Computed values

formula & method & remark & transition-state C–Si bond length for the bond being broken [Å] & rigid-slab imaginary frequency at the first-order saddle point, given as a positive number [cm⁻¹] & net QTAIM charge on the adsorbate in the transition state [e] & ZPE(TS) − ZPE(reactant state) [eV] \\
\hline
elementary step SiH₃CH₂CHCH₂* → CH₂CHCH₂* + SiH₃* on Si-terminated PtSi(011) (b < a < c setting) & rev-vdW-DF2 & - & 2.11 & 176 & -0.19 & -0.05 \\
the reaction SiI2CH2CHCH2* → CH2CHCH2* + SiI2* on Si-terminated NiSi2(111) & rev-vdW-DF2 & a reactant or product has no intact minimum; further bonds break past the saddle & 2.47 & 137 & -0.56 & -0.05 \\
SiClCH₃* → CH₃* + SiCl* on Ni/Si-terminated NiSi(111) & rev-vdW-DF2 & - & 2.08 & 146 & -0.30 & -0.04 \\
breakdown of Si(CH₃)(OH) already adsorbed on tungsten (110) into CH₃* and SiOH* & rev-vdW-DF2 & - & 2.20 & 193 & -0.37 & -0.05 \\
elementary step SiI₃CH₂CHCH₂* → CH₂CHCH₂* + SiI₃* on Si-terminated IrSi(011) (b < a < c setting) & rev-vdW-DF2 & - & 2.48 & 228 & -0.81 & -0.05 \\
breakdown of SiFCH₃ already adsorbed on molybdenum (110) into CH₃* and SiF* & rev-vdW-DF2 & - & 2.18 & 230 & -0.48 & -0.04 \\
SiFCH₃(ads) → CH₃(ads) + SiF(ads) on Si-terminated t-WSi₂(112) & rev-vdW-DF2 & - & 2.10 & 152 & -0.27 & -0.04 \\
fragmentation of the cyclic adsorbate C(CH₂CH₃)(SiH₂)CHCHCHCH into ethyl-Cp and SiH₂ adspecies on the silicon-terminated (111) facet of CoSi₂ & rev-vdW-DF2 & - & 2.73 & 134 & -0.31 & -0.03 \\